First-principles data

pristine monoclinic HfO2(001), etch step SF6(g) → 2 F (each on 2 Hf) + SF4 (on 1 O) (SF6 breaking its S-F bond), 1.06 nm² slab cell by r²SCAN+rVV10 (remark: the surface is metastable, as it has a lower form) → Bader charge of the reacting Hf at the TS 2.74 e, Bader charge of the reacting O at the TS -1.02 e, Bader charge of the reacting S at the TS 3.52 e, Bader charge of the reacting F at the TS -0.72 e